Computed values

α-cristobalite SiO2(101) with 4.9 single silanols per nm², reaction In-O-H* + Sn(NMe2)4 → In-O-Sn(NMe2)3* + HNMe2 (next cycle's ligand exchange; following O-H* + InMe3 → O-InMe2* + CH4 and then O-InMe2* + H2O → O-InMe(OH)* + CH4 and then O-InMe(OH)* + H2O → O-In(OH)2* + CH4; the grafted In is bonded to one O and one OH of the surface), 1.63 nm² cell by transition-state theory on rev-vdW-DF2//r2SCAN+rVV10 (remark: r2SCAN+rVV10 missed its lab check on barriers; a barrierless path may exist; a higher saddle may lie on the way; a lower path may exist; the products lie above the transition state; the starting surface has a lower form) => base-10 logarithm of the forward reaction rate constant (s⁻¹) from the adsorbed complex at 100 °C 7.4, base-10 logarithm of the forward reaction rate constant (s⁻¹) from the adsorbed complex at 200 °C 8.6, base-10 logarithm of the forward reaction rate constant (s⁻¹) from the adsorbed complex at 300 °C 9.4, base-10 logarithm of the forward reaction rate constant (s⁻¹) from the adsorbed complex at 400 °C 10.0